[LAK on r2SCAN geometries] amorphous In-Ga-Zn oxide (In:Ga:Zn = 1:3:2), O atom (bonded to 2 Ga and 1 Zn; 3.58 Å from the defect) at an O vacancy (charge 0; the missing O was bonded to 2 In and 1 Ga; nearest metals In at 1.3 Å, In at 1.8 Å, Ga at 2.9 Å, Zn at 3.3 Å and Zn at 3.5 Å) (remark: such values missed their lab check; a learned potential made the glass): quadrupole coupling C_Q of ¹⁷O = 5.03 MHz
[LAK on r2SCAN geometries] amorphous In-Ga mixed oxide with a molar In-to-Ga ratio of 1:2, O atom (bonded to 3 Ga; 3.03 Å from the defect) at an O vacancy (charge 0; the missing O was bonded to 2 In and 2 Ga; nearest metals Ga at 1.5 Å, In at 1.8 Å, In at 2.2 Å, Ga at 2.5 Å and Ga at 3.7 Å) (remark: such values missed their lab check; a learned potential made the glass): quadrupole coupling C_Q of ¹⁷O = 3.85 MHz